Simulation summary

crystal	theory	shortest N-Pt distance (adsorbate N, surface Pt) [Å]	C–H bond length in the adsorbate [Å]	C–N bond length in the adsorbate [Å]
adsorbed CH3N on Pt(111)	rev-vdW-DF2	2.01	1.10	1.46